Computed values

HSE06 with independent particles, at 1550 nm run on Tl8S3Cl2 (#12), wavelength: 1550 finished: refractive index at 1550 nm, if that lies below the direct gap, on HSE06's bands = 2.882, birefringence at 1550 nm, if that lies below the direct gap, on HSE06's bands = 0.084